First-principles data

PET-OMat-S (machine-learned potential) run on HfSc2Cu (space group P4/mmm, #123) finished: formation energy = -0.1 eV per atom
DFT-PBEsol run on ordered NbAl0.5Ga0.5 (space group P2/c, #13), 2/2 SL finished: calculated band gap = 0.0 eV
DFT (r2SCAN) run on LiPdAu (space group P-4m2, #115), 2/2 SL finished: volume = 18 Å³ per atom
DFT-PBEsol run on PdCuTe2Se2 (space group P2/m, #10), 1/1 SL finished: volume = 21 Å³ per atom
DFT (LDA) run on MnCrB4 (space group P6/mmm, #191), 2/2 SL (remark: doubtful) finished: bulk modulus = 303 GPa
SevenNet-0 (machine-learned potential) run on AuAlZn (space group P4/mmm, #123), 4/4 SL finished: volume = 19 Å³ per atom
hybrid DFT (HSE06) run on wurtzite-derived Mg2SbN3 (space group Cmc21) finished: mean electron effective mass = 0.24 electron masses
DFT-PBEsol run on NaLaNiCuAs2 (space group P3m1, #156), 1/1 SL finished: volume = 20 Å³ per atom
DFT-PBEsol run on CaMgCu2 (space group P4/mmm, #123) finished: formation energy = 0.0 eV per atom
DFT (r2SCAN) run on YScN2 (space group P4/mmm, #123), 1/1 SL finished: formation energy = -2.0 eV per atom
MACE-MPA-0 (machine-learned potential) run on Mn2Ir5Rh5 (space group Pmma), 2 + 2 superlattice finished: shear modulus (Hill average) = 157.6 GPa, Young's modulus (Hill average) = 397.9 GPa, Poisson's ratio (Hill average) = 0.262, longitudinal speed of sound in a polycrystal = 5.604 km/s, transverse speed of sound in a polycrystal = 3.181 km/s, elastic Debye temperature = 436.0 K
DFT (r2SCAN) run on Na4SiGeO6 (space group Cm, #8), 1/1 SL finished: hole mass (harmonic mean over directions) = 3.877 m_e
DFT (r2SCAN) run on Ag4Pb2Se3S3 (space group Cm), 1 + 1 superlattice (remark: doubtful: so small a gap may close between the k-points) finished: calculated band gap = 0.1 eV
PET-OMAD-S (machine-learned potential) run on K2TaNbO6 (space group R3m, #160), 1/1 SL finished: volume = 13 Å³ per atom
hybrid DFT (HSE06) run on Al2NbVO8 (space group F-43m, #216), 1/1 SL finished: density = 3.913 g/cm³, mean distance to the nearest neighbour = 1.745 Å, lattice constant a = 8.209 Å, mean distance from V to its 4 nearest neighbours = 1.723 Å, mean distance from Nb to its 4 nearest neighbours = 1.819 Å
PET-OMAD-S (machine-learned potential) run on Pt2Cu3Au3 (space group P2/m, #10), 1/1 SL finished: formation energy = -0.1 eV per atom
DFT (r2SCAN) run on Pt2Pd2SiGe (space group P4mm), 1 + 1 superlattice finished: formation energy = -0.6 eV per atom
hybrid DFT (HSE06) run on YInAl2 (space group P4/mmm) finished: volume = 21 Å³ per atom
DFT-PBEsol run on TaRuGe (space group Pnma, #62) finished: formation energy = -0.4 eV per atom
DFT (r2SCAN) run on ordered Ta0.5Nb0.5Pd3 (space group P21/m, #11), 2/2 SL finished: volume = 15 Å³ per atom
DFT-PBEsol run on ZnInAsS (space group R3m, #160) finished: calculated band gap = 0.0 eV
DFT (r2SCAN) run on MgCdSe2 (space group C2/m) finished: formation energy = -1.0 eV per atom
r2SCAN-L run on Hf3Pt2Ni (space group P21/m, #11) finished: density of states within about 0.4 eV of the Fermi level = 0.688 states/eV per atom
DFT (r2SCAN) run on Sc2Co3Ir3B4 (space group P6/mmm), 2 + 2 superlattice finished: volume = 12 Å³ per atom
DFT (LDA) run on SiGeS4 (space group P-3m1), 1 + 1 superlattice finished: calculated band gap = 0.5 eV
hybrid DFT (HSE06) run on LiMgYAg (space group I-4m2, #119), 3/3 SL finished: calculated band gap = 0.0 eV
hybrid DFT (HSE06) run on SnGe4C (space group Cm) finished: density of states within about 0.4 eV of the Fermi level = 0.073 states/eV per atom
DFT-PBEsol run on HfZrAg2Sn4 (space group P4mm) finished: volume = 21 Å³ per atom
RPA@r2SCAN run on VCrB2 (space group C2/m), 2 + 2 superlattice finished: formation energy = -0.7 eV per atom
DFT (r2SCAN) run on Sr3Ca3Sn2O (space group P-3m1, #164), 2/2 SL finished: volume = 29 Å³ per atom
DFT-PBEsol run on Co4NiPt (space group Pmn21, #31), 2/2 SL finished: mean distance from Ni to its 12 nearest neighbours = 2.510 Å
mBEEF run on iron dinitride (FeN2) (space group Pnnm, #58) finished: density of states within about 0.4 eV of the Fermi level = 0.617 states/eV per atom